{"compound": "tetragonal LaNiIrGa2", "space_group": "P4/nmm", "method": "r2SCAN meta-GGA", "average QTAIM atomic volume of La [Å³]": 20.7, "average QTAIM atomic volume of Ni [Å³]": 17.1, "average QTAIM atomic volume of Ir [Å³]": 21.2, "average QTAIM atomic volume of Ga [Å³]": 15.5}
{"compound": "orthorhombic Th2RhB10", "space_group": "Pbam", "method": "r2SCAN meta-GGA", "average QTAIM atomic volume of Th [Å³]": 19.5, "average QTAIM atomic volume of Rh [Å³]": 15.5, "average QTAIM atomic volume of B [Å³]": 8.3}